{"compound": "In DB (neighbors: 2 As, 1 O) near the HfO₂/InAs(001) interface (In-terminated InAs)", "system": "0.3 Å into the InAs from interface 1, the upper cation-terminated (001) face of InAs against HfO2, total charge 0, reaction: among the atoms of In• + HF, a step that breaks As-In and F-H and forms As-H", "method": "HISS + transition-state theory with a kT/h prefactor", "remark": "one path at one site in one model; a more direct path may be much lower; not checked against measurements", "log10 of the ZPE-corrected reverse rate constant in s⁻¹ at 125 °C": 2.0, "log10 of the ZPE-corrected reverse rate constant in s⁻¹ at 400 °C": 6.7}
{"compound": "short-circuited IrAl(110)/wurtzite AlN(0001)/IrAl(110) capacitor", "system": "8 cation planes thick, CsCl-type IrAl strained to fit the film, abrupt single-domain model, polarized from bottom to top, with one N vacancy in the outermost layer at the top interface, one per 83 Å², neutral cell", "method": "PBEsol on r2SCAN+rVV10 geometries", "remark": "not checked against measurements; the electrode is strained by up to 5.8%", "uncorrected E_vac relative to N₂ at 0 K [eV]": 2.91}
{"compound": "aqueous conversion of [Ge(C6H4O2)2(OH)(H2O)]⁻ (octahedral, singlet, ligand bound by 4 phenolic O) to [Ge(C6H4O2)2(OH)]⁻ (trigonal bipyramidal, singlet, ligand bound by 4 phenolic O)", "system": "balanced by liquid water; ligand, in any protonation state: catecholate", "method": "r2SCAN-D4/SMD//B3LYP-D4 with no outer waters", "remark": "not checked against measurements", "standard Gibbs free energy change at 25 °C [kJ/mol]": -16.5}
{"compound": "Mo (molybdenum)", "space_group": "Im3̄m", "system": "cleavage along a (100) plane doped with Mg at Mo sites, 2.52 Mg per nm² or 1 per 4 primitive cells of the plane, neutral cell, cut between atomic planes 1.58 Å apart", "method": "PBEsol on rescaled r2SCAN geometries", "remark": "not checked against measurements; may be of another magnetic state", "ideal work of separation to form two relaxed surfaces [J/m^2]": 6.08}
{"compound": "HfZrO4", "space_group": "Pc", "system": "Sr on Hf's site next to Ti on Hf's site, an ordered alloy, in its lowest form at each charge", "method": "r2SCAN meta-GGA", "remark": "the pair may not be bound; the supercell may bias an open shell's anisotropy; not checked against measurements", "lowest eigenvalue of the elastic dipole tensor in charge state -3, with the Fermi level at the VBM (positive for lattice expansion) [eV]": 13.9, "middle of the three eigenvalues of the elastic dipole P, charge state q = -3, Fermi level pinned at the VBM, P > 0 for expansion [eV]": 21.1, "maximum eigenvalue of the elastic dipole tensor P_ij for q = -3 and E_F = E_VBM (positive = expansive) [eV]": 29.5}
{"compound": "H/GaN(0001), with the reaction site excluded from the H coverage", "system": "reaction NH3(g) + CH3* → NH2* + CH4(g) (exchange with a surface group; the molecule's H atom bonds to the surface group's C atom, and the rest of the molecule stays on the surface) at a surface Al atom next to Ga, H on three top atoms in four, a neighbouring Ga bears H, 1.05 nm² cell", "method": "ωB97M-V//r2SCAN+rVV10", "remark": "not checked against measurements", "E_ads before reaction (negative = bound) [eV]": -2.02, "reaction energy from separated reactants to separated products [eV]": -1.07, "ΔE_rxn from the separated reactants to the adsorbed products, prior to desorption [eV]": -1.42, "desorption energy of the gaseous product [eV]": 0.36}
{"compound": "Si(100)-(2×1), with one H on each dimer atom", "system": "C atom (in C8H18N2Ni; bonded to 3 H and C; C-C 1.50 Å) of the adsorbed product of the step Si-H* + Ni(iPr-amd)2 → Si-Ni(iPr-amd)* + HiPr-amd (iPr-amd = N,N'-diisopropylacetamidinato), coverage 0.85 per nm²", "method": "r2SCAN on r2SCAN+rVV10 geometries", "remark": "the product may have lower forms", "Bader charge on C in the ground state [e]": -0.02, "Q_Bader of C (final state, incl. core-hole charge) [e]": -1.14, "Bader electrons gained by the adsorbate upon core-hole creation (overestimates the charge transfer)": 0.29}
{"compound": "bare NiSi(010), in the setting Pnma, whose b is the shortest axis", "system": "O atom (bonded to C and Al, and to Si of the surface) of intact adsorbed AlMe2(OiPr), coverage 0.44 per nm²", "method": "RPBE ΔSCF on r2SCAN+rVV10 geometries", "remark": "not checked against measurements; the thin slab distorts; the surface is metastable, as it has a lower form; at best metastable, as a reacted form is lower", "core-level O 1s binding-energy shift (relative to O bonded to C and Al in gaseous AlMe2(OiPr), after adding the adsorbate-free surface's work function) [eV]": 0.37}
{"compound": "wurtzite beryllia", "system": "palladium dopant on a beryllium site", "method": "DD-RSH-CAM", "remark": "this charge state isn't settled", "minimum Pd–O interatomic distance in charge state +3 [Å]": 1.83, "distance of the Pd atom from the lattice site, charge +3 [Å]": 0.27, "minimum Pd–O interatomic distance in charge state +2 [Å]": 1.92, "distance of the Pd atom from the lattice site, charge +2 [Å]": 0.23, "minimum Pd–O interatomic distance in charge state +1 [Å]": 1.94, "distance of the Pd atom from the lattice site, charge +1 [Å]": 0.28}
{"compound": "the gas-phase oxidative addition Rh(EtCp)(CO) + CH3CH2I → Rh(C2H5)(EtCp)I(CO)", "method": "transition-state theory with Eckart tunneling on PW6B95-D3(BJ)//ωB97X-D3(BJ)", "remark": "the same calculation in ωB97M-V missed its lab check on rates; overstated, as the saddle lies below the reactants; may be far slower at low pressure; backside and radical paths weren't searched", "log10(k_∞/cm³ molecule⁻¹ s⁻¹) at 100 °C": -12.8, "log10(k_∞/cm³ molecule⁻¹ s⁻¹) at 200 °C": -13.5, "log10(k_∞/cm³ molecule⁻¹ s⁻¹) at 300 °C": -13.9, "log10(k_∞/cm³ molecule⁻¹ s⁻¹) at 400 °C": -14.1}
{"compound": "alpha-quartz silicon dioxide", "space_group": "P3₂21", "system": "carbon dopant on an oxygen site neighboring a copper interstitial defect, net spin 1 μB at charge -2 and 0 μB at charge -3, in a metastable form at charge -3", "method": "HISS", "remark": "one charge is never the lowest (negative U); an unsure charge correction; this method missed its lab check", "ε(−3/−2) − E_v [eV]": 7.99, "E_c − ε(−3/−2) [eV]": 0.99}
{"compound": "La₂O₃ glass", "system": "reaction La-O + H2O → La-OH + H-O of one molecule with one La-O bond, at one 2.35 Å bond picked as typical, with the attacked La bonded to 6 O, and the leaving O to 4 La at angles of 92°, 100° and 159° to the bond", "method": "rev-vdW-DF2 on r2SCAN+rVV10 geometries", "remark": "the same calculation in r2SCAN+rVV10 missed its lab check on reaction energies; a learned potential made the glass; other bonds change too; the search is unsure in glasses with a metal; the molecule splits at another bond first; the attacked bond doesn't fully break", "reaction energy ΔE referenced to the isolated molecule and the bare glass, negative if favorable [eV]": -1.51}